Computed values

Compound & System & Method & Remark & Result \\
\hline
the aqueous cleavage of the Si-N bond of Si(NH2)3-NHSi(OH)3 (a cluster model of silicon nitride) by OH⁻ & 3 further explicit waters, etchant at 1 mol/L, an alternative to the lowest path found, associative path & r²SCAN-D4/SMD//B3LYP-D4 & this method missed its lab check; ωB97M-V's Si-N barriers are far below those from measured etch rates & Gibbs energy barrier at 25 °C (largest rise from the reactants or any minimum reached first) 54.3 kJ/mol \\
amorphous InGaZnO$_4$ with a surface OH density of 6.9 nm⁻² & intact adsorbed pyridine, surface coverage 0.86 nm⁻² & r²SCAN on r²SCAN+rVV10 geometries & one small patch, and a learned potential made the glass; the surface is metastable, as it has a lower form; a bond of the surface opens & shift of the vacuum level by the adsorbate (relative to the adsorbate-free surface) -0.45 eV \\